Q: What does MACE-MPA-0 (machine-learned potential) give for Lu3As2Bi [P-3m1]?
A: The lowest optical phonon at the zone centre (negative if imaginary) is 65.09 cm⁻¹.